1. In4AsPSb2 in I-4: MACE-MPA-0 (machine-learned potential) V/N 31.7 Å³/atom
2. Ga2Ca3O6 in I4/mmm, under uniaxial strain of +2% in the [100] direction: DD-RSH-CAM strong-absorption onset (α = 10 μm⁻¹) 5.713 eV, 589 nm reflectivity 7.967 %, refractive index at 589 nm 1.786, Im(ñ) at 589 nm 0.000, refractive index at 193 nm 1.989, Im(ñ) at 193 nm 0.133
3. Pb4SrSe4S in Immm, (100) plane strained biaxially by -3%: PET-MAD-S 1.6 (machine-learned potential) elastic strain energy 15.51 meV atom⁻¹, mean in-plane normal stress in the tension-positive convention -2.987 GPa
4. Ga2Co5Fe in I4/mmm: PBEsol V/N 11.3 Å³/atom
5. InGaZnO4 in R3m, +1.5% biaxial strain in the (10-10) plane: mBJ electron effective mass 0.32 m_0; vs measured: unstrained InGaZnO4 (amorphous): electron mass = 0.34 m_e
6. SnPb7Se8 in Fm-3m, (001) plane strained biaxially by -1%: PBEsol V/N 27.6 Å³/atom
7. carbon (C) in C2/m, +1% strain along [100], no Poisson relaxation: PBEsol hole eff. mass (directional harmonic avg.) 0.535 m_0, elastic strain energy 2.079 meV atom⁻¹, uniaxial tensile stress (negative in compression) 11.25 GPa; vs measured: unstrained C (diamond, Fd-3m): hole mass = 1.1 m_e (300 K)
8. Mg2SbN3 in C2/c: SevenNet-l3i5 (machine-learned potential) formation enthalpy -0.43 eV per atom
9. Ta2P3 in C2/m: PET-OMat-S (machine-learned potential) bulk elastic modulus 116 GPa
10. B2 PtTi in Pm-3m: WC density of states N(E) averaged over approximately E_F ± 0.2 eV 1.376 states/eV per atom, average electron speed at the Fermi level 4.023 10⁵ m/s
11. Sn4CuAg2Co in P3m1: PET-OMat-S (machine-learned potential) (remark: without LO-TO splitting) ω_max(Γ) 219 cm⁻¹
12. La3LuRu4Sn2 in Amm2: PBEsol density of states N(E) averaged over approximately E_F ± 0.2 eV 0.679 states/eV per atom
13. Ni7PtSn8 in P-3m1, -1.5% uniaxial strain along [1-100]: r2SCAN average lateral strain 0.515 %
14. Pd3Ca2As in R-3m, constrained to the Ca2Ni3As lattice: TM density of states N(E) averaged over approximately E_F ± 0.2 eV 0.414 states/eV per atom
15. FeMo3 in Pm-3n, constrained to the V3Fe lattice: HISS calculated electronic band gap 0.00 eV
16. GaNiRu2Sc4 in R-3m: PBEsol formation enthalpy -0.57 eV per atom